Calculated properties

Q: What does ωB97M-V//ωB97X-D3(BJ) give for the electron-induced ion-pair dissociation of gaseous GaCl2(OCH2CF3) into the GaCl2⁻ anion and a rearranged OCH2CF3⁺ cation (remark: not checked against measurements)?
A: The thermodynamic threshold energy at 0 K is 8.42 eV.